First-principles data

We ran HSE06 hybrid DFT on BaInGeF (P4/nmm) and found that its theoretical band gap with spin-orbit coupling is 0.00 eV.
When SrIr2Sn2 (I4/mmm) is calculated with r2SCAN meta-GGA, the theoretical band gap with spin-orbit coupling is 0.00 eV.
We ran r2SCAN meta-GGA on GdPtAl (Pnma) and found that its theoretical band gap with spin-orbit coupling is 0.00 eV.
When Co2Ni8Pt (C2/m) is calculated with r2SCAN meta-GGA, the theoretical band gap with spin-orbit coupling is 0.00 eV.
We ran r2SCAN meta-GGA on Mg3HfZr (P63mc) and found that its theoretical band gap with spin-orbit coupling is 0.00 eV.
We ran r2SCAN meta-GGA on EuPd2Pt3 (P6/mmm) and found that its theoretical band gap with spin-orbit coupling is 0.00 eV.
When CaScAu2 (P4/mmm) is calculated with r2SCAN meta-GGA, the theoretical band gap with spin-orbit coupling is 0.00 eV.
When Ba6SbS2Cl3 (C2/m) is calculated with r²SCAN+rVV10, the theoretical band gap with spin-orbit coupling is 0.00 eV.